Calculated properties

## tetragonal Pb2 S1 Se1 (P4/mmm), (001) plane strained biaxially by -2.4%
PBEsol results
energy relative to the unstrained cell: 16.80 meV/atom
mean in-plane stress, positive in tension: -4.314 GPa

## trigonal Se (P3_121), +3.6% shear deformation between [0001] and [11-20]
MACE-MPA-0+D3(BJ) (machine-learned potential) results
remark: doubtful: it relaxed to a cell whose proportions differ from the given one's by over 8%
energy relative to the unstrained cell: 1.233 meV/atom
shear stress: 0.376 GPa

## monoclinic O4 Ti1 V1 (Pc), (001) plane strained biaxially by +0.75%
PET-OMat-S (machine-learned potential) results
energy relative to the unstrained cell: 1.029 meV/atom
mean in-plane stress, positive in tension: 2.172 GPa

## orthorhombic O4 Si1 Sn1 (Cmmm), (001) in-plane biaxial strain of +1.5%, no out-of-plane cell relaxation
PBEsol results
energy relative to the unstrained cell: 6.418 meV/atom
mean in-plane stress, positive in tension: 7.153 GPa

## trigonal Mg1 Se2 Zn1 (P3m1), +1.5% [0001] uniaxial strain
PBEsol results
energy relative to the unstrained cell: 1.215 meV/atom
uniaxial stress, positive in tension: 1.130 GPa

## TaNb3C4 (Pmmm), -1.5% uniaxial strain along [001]
PBEsol results
remark: doubtful
energy relative to the unstrained cell: 3.727 meV/atom

## Li2NiW2O8 (P-1), +2% biaxial strain in the (010) plane, other dimensions held
PET-OMat-S (machine-learned potential) results
energy relative to the unstrained cell: 6.898 meV/atom
mean in-plane stress, positive in tension: 4.838 GPa

## monoclinic Ag2 C4 N4 S4 Zn1 (C2/c), -0.75% [100] uniaxial strain
PET-OMat-S (machine-learned potential) results
energy relative to the unstrained cell: 0.082 meV/atom
uniaxial stress, positive in tension: -0.150 GPa

## 3C-SiC (F-43m), -3% biaxial strain in the (001) plane
PBE results
energy relative to the unstrained cell: 26.75 meV/atom
mean in-plane stress, positive in tension: -14.19 GPa

## LuTaS2Se2, sheet, +0.5% biaxial strain in its plane
RPBE results
energy relative to the unstrained cell: 0.228 meV/atom
mean in-plane stress, positive in tension: 0.348 N/m

## monoclinic C1 Ge4 Si4 Sn1 (Cm), (001) plane strained biaxially by +1.6%
PET-MAD-S 1.6 (machine-learned potential) results
energy relative to the unstrained cell: 5.199 meV/atom
mean in-plane stress, positive in tension: 2.599 GPa

## trigonal Ge3 Sn1 (P3m1), +1.5% shear deformation between [1-100] and [0001]
GFN1-xTB (tight binding) results
energy relative to the unstrained cell: 0.408 meV/atom
shear stress: 0.332 GPa